Task: estimate the r2SCAN+rVV10 result for Sc:HfO₂ in the antipolar Pbca phase, 6.25 cation% Sc, with compensating V_O on 1.56% of O sites (in-plane lattice fixed to the polar phase's (001) plane at 0% biaxial strain, most stable orientation of this phase, one Hf₃₀Sc₂O₆₃ special quasirandom structure) (remark: not checked against measurements).
Answer: relative energy (polar Pca2_1 film = 0) -14.2 meV per formula unit

Task: estimate the rev-vdW-DF2 result for the reaction H2* + Cl* → HCl* + H* on Al-terminated Al3Ti(110) precovered with 11.4 Cl per nm² (lateral cell area: 1.4 nm²) (remark: the layer has a lower arrangement that the search missed; the barrier may be far too high, as the path may not begin at the reactant's lowest pose; the surface itself rearranges; the layer rearranges into a higher form than its reference, and a lower one may exist; may include a further rebuilding of the surface; a lower path, on which other bonds change too, may exist; a lower path may have been missed).
Answer: hydrogen–hydrogen distance in the transition structure (bond being broken) 1.16 Å, length of the forming H-Cl bond in the transition state 1.43 Å, transition-state imaginary-mode wavenumber with immobile slab atoms, sign dropped 142 1/cm, total net Bader charge of the adsorbed species in the TS geometry -0.78 e and change in forward activation energy on including zero-point energy 0.03 eV

Task: estimate the r2SCAN with semicore states result for an O atom (bonded to 3 Zn at 1.90 to 1.92 Å) in non-crystalline Ga-Zn oxide of metal composition Ga:Zn = 1:1 (quenched structure 3, no defects) (remark: such values missed their lab check; a learned potential made the glass).
Answer: ¹⁷O quadrupole coupling C_Q (eQV_zz/h) 5.30 MHz

Task: estimate the hybrid DFT (HSE06) result for a copper interstitial defect in stibnite diantimony trisulfide.
Answer: shortest Cu–S separation, defect charge +3 2.26 Å, shortest Cu–S separation, defect charge +1 2.25 Å, shortest Cu–S separation, defect charge -1 2.20 Å and shortest Cu–S separation, defect charge -3 2.25 Å

Task: estimate the r2SCAN + T-matrix and Boltzmann transport result for substitutional antimony on the tellurium site in zinc telluride (ZnTe) (F4̄3m, no. 216) (q = -1, defect density 1×10²⁰ cm⁻³, without phonon-carrier scattering) (remark: this method missed its lab check on dopants that give free carriers; the defect's scattering is probably a little low; the change in the bonds probably reaches beyond the atoms calculated).
Answer: thermal conductivity (lattice part, 200 K) 27.2 W/(m·K), thermal conductivity (lattice part, 400 K) 12.3 W/(m·K) and thermal conductivity (lattice part, 600 K) 7.45 W/(m·K)

Q: What does r2SCAN+rVV10//rev-vdW-DF2 give for solid Ta2(OiPr)8(OMe)2 (molecular crystal, space group P-1, 1 formula unit per primitive cell) (remark: the same calculation in rev-vdW-DF2 missed its lab check on differences between like compounds; melting and decomposition are ignored; a very soft mode may overstate the entropy and pressure)?
A: The log10 of the vapor pressure in Pa at 100 °C is -1.4 and the log10 of the vapor pressure in Pa at 150 °C is 1.2.

Task: estimate the harmonic transition-state theory on RPBE//rev-vdW-DF2 result for the reaction CH3CH2CH* → CH3CH2C* + H* on Ir(100).
Answer: log10 kf(200 °C) in s⁻¹ 12.1, log10 kf(300 °C) in s⁻¹ 12.2, log10 kf(400 °C) in s⁻¹ 12.4 and log10 of the reverse rate constant in s⁻¹ at 300 °C, per site at unit coverages 4.9

Task: estimate the ωB97M-V/SMD//B3LYP-D4 result for the aqueous cleavage of the Si-N bond of SiCl(OH)2-NHSiH3 (a cluster model of nitride with leftover Cl) by water (helped by NH3) (3 additional explicit water molecules, 1 M etchant, associative mechanism) (remark: this method missed its lab check).
Answer: ΔGRC relative to isolated reactants (T = 25 °C) 13.2 kJ mol⁻¹, free energy of TS1 with respect to the isolated reactants at 25 °C (Si–O formation with 2 H transfers) 44.7 kJ mol⁻¹, ΔG of the first intermediate (adduct) vs. separated reactants at 25 °C 2.4 kJ mol⁻¹, Gibbs free energy of the second transition state (H transfer) relative to the separated reactants at 25 °C 65.0 kJ mol⁻¹, Gibbs free energy change from the separated reactants to the second intermediate, an adduct, at 25 °C -6.5 kJ mol⁻¹ and G(TS3, Si-N breaking + H transfer) − G(separated reactants) at 25 °C 13.7 kJ mol⁻¹

Task: estimate the HSE06 (relaxed in HSE06) result for H_i in a-In-Sn-Zn-O (In:Sn:Zn = 3:1:2) (145-atom supercell, sample 6) (remark: a learned potential made the glass; not checked against measurements; the RPA puts such levels lower in energy).
Answer: conduction band minimum minus the (+1/-1) transition level from the lowest formation energy over sites in each charge state (only the hydride included for -1) -1.08 eV and CTL (+1/-1) depth from the CBM, most stable site at each charge -0.85 eV

Q: What does hybrid DFT (HSE06) give for an O vacancy near the interface of amorphous Al₂O₃ on the (001) surface of bixbyite In₂O₃ (a-Al₂O₃ side, 0.0 Å from interface 2, local coordination 2 Al + 2 In) (remark: one site in one model)?
A: The total spin moment in charge state +1 is 1 Bohr magnetons, the closest Al···In approach across the vacancy at charge state +1 is 3.57 Å and the highest Hirshfeld atomic spin density, on In, q = +1 is 0.41 Bohr magnetons.

Q: What does ωB97X-D3(BJ) give for gaseous Co(MeCp)(C4H6)⁺ (doublet, cation of: (butadiene)(methylcyclopentadienyl)cobalt)?
A: The shortest center-to-ligand Co-C distance is 2.039 Å, the center-to-ligand d_max(Co–C) is 2.136 Å and the C4H6-Co-MeCp angle is 162 degrees.

Q: What does dielectric-dependent r2SCAN hybrid on r2SCAN geometries give for Cr on the Si sublattice at the C-terminated core of the Frank partial dislocation of vacancy character in carborundum (SiC) (P6₃mc, no. 186) (4H polytype, b = 1/4[0001], u = ⟨11-20⟩, stacking-fault plane (0001), lowest-energy core model found, linear defect density 1 per 12.3 Å) (remark: the same calculation in r2SCAN missed its lab check in Si)?
A: The Eb to the dislocation (q = 0, Eb > 0 attractive) is 1.57 eV.

Task: estimate the dielectric-dependent range-separated hybrid r2SCAN result for an adjacent Nb-on-W and O-on-Se substitution pair in suspended monolayer 2H-WSe₂ (remark: such values missed their lab check).
Answer: transition level ε(0/-1) measured from the VBM 0.86 eV, transition level ε(0/-1) measured down from the CBM 1.72 eV and defect level ε(0/-1) with respect to the vacuum level -4.91 eV

Q: What does DFT (PBEsol) give for the band of the N-H stretch of weakly hydrogen-bonded NH bonded to two Si (one mode per cell) at the reacting site after the step N-H* + HfCl4 → N-HfCl3* + HCl on (0001)-oriented β-Si₃N₄ with 6.0 NH₂ and 6.0 NH surface species per nm² (A_cell = 1.5 nm²) (remark: the product may have lower forms)?
A: The average length of the stretching bonds is 1.026 Å.

Task: estimate the PBEsol on r2SCAN+rVV10 geometries result for an unsupported 6-cation-layer Hf₀.₅Zr₀.₅O₂ (001) slab cleaved from the monoclinic P21/c phase (2×1 lateral cell, Hf and Zr alternating plane by plane, bare surfaces, 2 In on Hf sites and 1 O vacancy per 53 Å² cell, dopants in the middle layers) (remark: not checked against measurements).
Answer: In incorporation energy per In (bixbyite In₂O₃ in, monoclinic HfO₂ out) 0.846 eV per In

Q: What does ωB97X-D3(BJ) give for the MoI₄ + SiCl₄ → MoClI₃ + SiCl₃I TS (ligand exchange, gas phase) (triplet pathway)?
A: The length of the developing silicon–iodine bond is 2.66 Å and the Mayer bond order of the incipient Si···I bond is 0.71.